With PBE0-D3(BJ)//ωB97X-D3(BJ), we obtain for the gas-phase ion-pair formation e⁻ + HfH2F → HfH2⁺ + F⁻ + e⁻ (remark: not checked against measurements; a structure keeps a stray imaginary mode) a thermochemical threshold energy at 0 K of 10.80 eV.
Calculations on the gas-phase dissociative ionization e⁻ + AsHEt → AsEt + H⁺ + 2 e⁻ with ωB97M-V//ωB97X-D3(BJ) (remark: not checked against measurements) yield a thermochemical threshold energy at 0 K of 16.37 eV.
With r²SCAN-D4//ωB97X-D3(BJ), we obtain for the gas-phase ion-pair formation e⁻ + Cu(vtms) → Cu⁻ + SiMe3(vinyl)⁺ + e⁻ (vtms: vinyltrimethylsilane) (remark: not checked against measurements) a thermochemical threshold energy at 0 K of 8.23 eV.
With r²SCAN-D4//ωB97X-D3(BJ), we obtain for the gas-phase dissociative ionization e⁻ + Mo(PhEt)(CO) → Mo(PhEt) + CO⁺ + 2 e⁻ (PhEt: ethylbenzene) (remark: not checked against measurements) a thermochemical threshold energy at 0 K of 16.30 eV.
With B2GP-PLYP-D3(BJ)//ωB97X-D3(BJ), we obtain for the gas-phase dissociative electron attachment e⁻ + SbPhCl2 → SbCl2 + Ph⁻ (remark: not checked against measurements) a thermochemical threshold energy at 0 K of 1.94 eV.
Calculations on the electron-attachment-induced cleavage of vapor-phase GaClBr2 into neutral GaClBr and the atomic bromine anion with B2GP-PLYP-D3(BJ)//ωB97X-D3(BJ) (remark: not checked against measurements) yield a thermochemical threshold energy at 0 K of 0.28 eV.
Calculations on the gas-phase dissociative ionization e⁻ + Rh(EtCp)(C2H4) → Rh(C2H4) + EtCp⁺ + 2 e⁻ with r²SCAN-D4//ωB97X-D3(BJ) (remark: not checked against measurements; a ground state's spin is unsure) yield a thermochemical threshold energy at 0 K of 11.05 eV.
Calculations on the gas-phase dissociative electron attachment e⁻ + GeMe3(OiPr) → GeMe3 + OiPr⁻ with PBE0-D3(BJ)//ωB97X-D3(BJ) (remark: not checked against measurements) yield a thermochemical threshold energy at 0 K of 2.24 eV.
Calculations on the gas-phase electron-impact dissociative ionization NH + e⁻ → H⁺ + N + 2e⁻ with r²SCAN-D4//ωB97X-D3(BJ) (remark: not checked against measurements) yield a thermochemical threshold energy at 0 K of 17.03 eV.
Calculations on the gas-phase dissociative electron attachment e⁻ + SnCl2(OH) → SnCl(OH) + Cl⁻ with CCSD(T)//ωB97X-D3(BJ) (remark: not checked against measurements) yield a thermochemical threshold energy at 0 K of -1.83 eV.
Calculations on dissociative electron capture by gaseous Si(SiH3)F to form the SiF⁻ anion and neutral SiH3 with ωB97M-V//ωB97X-D3(BJ) (remark: not checked against measurements) yield a thermochemical threshold energy at 0 K of 1.70 eV.
Calculations on the gas-phase dissociative electron attachment e⁻ + BH2(tBu) → BH(tBu)⁻ + H with CCSD(T)//ωB97X-D3(BJ) (remark: not checked against measurements; a ground state's spin is unsure) yield a thermochemical threshold energy at 0 K of 4.13 eV.